| crystal | space group | system | theory | remark | work function φ [eV] |
|---|---|---|---|---|---|
| TiW$_2$ (101) | I4/mmm, #139 | film 11.9 angstroms in thickness | TASK | - | 3.5 |
| YIr$_2$P$_2$ (100) | P4/nmm, #129 | film 4.1 angstroms in thickness | DFT-PBEsol | - | 4.4 |
| Pd$_4$BiAs$_3$ (010) | Imm2, #44 | film 12.0 angstroms in thickness | hybrid DFT (HSE06) | - | 5.1 |
| La3Rh2In3 | C2/m | (010) surface, 7.2 Å film | hybrid DFT (HSE06) | - | 3.3 |
| WSnS$_2$Te$_2$ | Cm, #8 | two-dimensional structure, 3 ML | r2SCAN+rVV10 | doubtful | 5.4 |
| MgScZnIn (110) | F-43m, #216 | film 16.8 angstroms in thickness | r2SCAN+SOC | - | 4.2 |
| PtCu2 | I41/amd | (001) surface, 11.1 Å film | DFT-PBEsol | - | 5.4 |
| Ca$_2$Zn$_3$ (100) | P4/mbm, #127 | film 7.0 angstroms in thickness | DFT-PBEsol | - | 2.7 |
| RhNi$_3$ (100) | I4/mmm, #139 | film 5.3 angstroms in thickness | hybrid DFT (HSE06) | doubtful | 4.3 |
| BaRh2B2 | I4/mmm | (101) surface, 11.0 Å film | DFT (r2SCAN) | - | 3.8 |
| Nb$_2$MoZn (110) | P4/mmm, #123 | film 9.2 angstroms in thickness | TASK | - | 4.4 |
| ordered Zr$_{0.5}$Ti$_{0.5}$Te$_2$ | C2/m, #12 | two-dimensional structure, 2 ML | rev-vdW-DF2 | - | 5.1 |
| BaPtNiAl$_5$ (100) | Imm2, #44 | film 10.3 angstroms in thickness | SOGGA | - | 3.8 |
| Sc$_3$Rh (110) | Pnma, #62 | film 7.8 angstroms in thickness | hybrid DFT (HSE06) | - | 3.6 |
| Au$_8$Sn (110) | I4/mmm, #139 | film 12.5 angstroms in thickness | DFT (r2SCAN) | - | 5.0 |
| WRu5 | - | (10-10) film, about 8 Å thick ({11-20} on the underlying hexagonal axes), with Ir for the outermost Ru | DFT-PBEsol | - | 5.0 |
| Ti$_2$CO (110) | I4$_1$/amd, #141 | film 4.5 angstroms in thickness | SCAN+rVV10 | - | 3.3 |
| Sr2Pd2Zn3 | C2/m | (110) surface, 11.4 Å film | hybrid DFT (HSE06) | - | 2.7 |
| RuCo$_4$Ni (010) | Amm2, #38 | film 5.0 angstroms in thickness | hybrid DFT (HSE06) | doubtful | 4.2 |
| TaRh$_2$Al (110) | P4/mmm, #123 | film 6.1 angstroms in thickness | DFT (LDA) | - | 4.7 |
| FeCoGa | I4mm | (100) surface, 7.1 Å film | HSE12s | doubtful | 3.6 |
| TaMoO$_4$ (100) | Cmmm, #65 | film 6.9 angstroms in thickness | BEEF-vdW | - | 4.5 |
| Y$_2$Ni$_3$ (110) | Cmce, #64 | film 4.4 angstroms in thickness | DFT (r2SCAN) | - | 3.2 |
| Ir6NiGa5 | - | (001) film, about 13 Å thick ({110} on the underlying cubic axes), with Al for the outermost Ga | hybrid DFT (HSE06) | doubtful | 5.0 |
| SrMg2PtGa | - | (100) film, about 9 Å thick, with Si for the outermost Ga | DFT-PBEsol | - | 3.5 |
| Sc$_4$C$_2$F$_3$ | - | boron incorporated on the carbon sublattice in a sheet, 1 in every 8 substituted | DFT (r2SCAN) | - | 3.6 |
| Sc$_2$CuGa$_2$ (010) | C2/m, #12 | film 8.2 angstroms in thickness | AM05 | - | 3.5 |
| FeCo$_4$Pt (10-10) | P6/mmm, #191 | film 10.4 angstroms in thickness | hybrid DFT (HSE06) | - | 4.3 |
| RuIr$_4$ (100) | I4/m, #87 | film 12.1 angstroms in thickness | DFT-PBEsol | - | 5.2 |
| MoSi2-type Au2Al | I4/mmm | (100) surface, 6.7 Å film | r2SCAN+SOC | - | 4.5 |
| VP$_4$ | - | thin (001)-oriented layer, about 8 Å thick, with antimony in place of the outermost phosphorus | DFT (r2SCAN) | - | 4.8 |
| Ti$_6$Al$_2$O | - | thin (0001)-oriented layer, approximately 9 Å thick, indexed in the ordered unit cell, with Hf on the outermost Ti sites | DFT-PBEsol | - | 4.4 |